Simulation summary

PbTi4O9 (C2) was studied in DFT-PBEsol, where its bulk modulus equals 78 GPa.